Calculated properties

* a-HfO2/a-SiO2 stack, O atom (bonded to 2 Si at 1.69 to 1.71 Å and 1 Hf at 2.40 Å; 3.3 Å from the defect's centre; 1.5 Å into the amorphous SiO2 from the interface) at interstitial O (charge -2; 1.4 Å into the amorphous SiO2 from the interface) in a stack: PBEsol ΔSCF on HSE06 geometries (remark: atoms' shifts narrowly missed their lab check; one small model of the interface; includes a wider rearrangement of the stack; includes this model's interface dipole) O 1s binding energy shift relative to the average inside the defect-free amorphous HfO2 1.70 eV, initial-state (IS) core-level shift ΔEIS of O 1s, with the mean binding energy inside the defect-free amorphous HfO2 taken as zero 0.66 eV, final-state term in ΔEB(O 1s), taking the interior mean of the defect-free amorphous HfO2 as zero 1.04 eV
* alpha-quartz GeO2, pair made of yttrium incorporated on the germanium sublattice and an oxygen vacancy, charge +1, atom: O with 3 Ge at 1.89 to 1.93 Å, 1.9 Å from the defect: r²SCAN ΔSCF (remark: such values missed their lab check) ΔEB(O 1s) relative to the perfect crystal 2.33 eV, initial-state O 1s binding-energy shift with respect to the pristine crystal 2.68 eV, final-state contribution to the O 1s core-level shift relative to the perfect crystal -0.35 eV
* Hf0.5Zr0.5O2 on Si(001) with an interfacial SiO2 layer, O atom (bonded to 3 Zr at 2.07 to 2.38 Å and 1 Hf at 2.15 Å; 2.4 Å from the defect's centre; 2.7 Å into the amorphous Hf0.5Zr0.5O2 from the SiO2/Hf0.5Zr0.5O2 interface nearest the channel's lower face) at an O vacancy (charge 0; 0.9 Å into the amorphous Hf0.5Zr0.5O2 from the SiO2/Hf0.5Zr0.5O2 interface nearest the channel's lower face) in a stack: PBEsol ΔSCF on HSE06 geometries (remark: atoms' shifts narrowly missed their lab check; one small model of the interface; without the defect, a final state kept from drawing electrons into an empty level; a final state kept from drawing electrons into an empty level) O 1s binding energy shift with respect to the same atom without the defect 0.15 eV, O 1s chemical shift due to initial-state effects, relative to the same atom in the defect-free system 0.21 eV, O 1s chemical shift due to final-state effects, relative to the same atom in the defect-free system -0.06 eV
* orthorhombic Hf0.5Zr0.5O2(100) on amorphous Al2O3, O atom (bonded to 1 Al at 1.76 Å, 1 Hf at 2.09 Å and 1 Zr at 2.12 Å; 5.1 Å from the defect's centre; 0.1 Å into the orthorhombic Hf0.5Zr0.5O2 from the interface) at interstitial O (charge 0; 4.1 Å into the amorphous Al2O3 from the interface) in a stack: r²SCAN ΔSCF on HSE06 geometries (remark: atoms' shifts narrowly missed their lab check; one small model of the interface; the alloy is an ordered stand-in; a lower structure may be missing) chemical shift of the O 1s line relative to its mean in defect-free orthorhombic Hf0.5Zr0.5O2 0.07 eV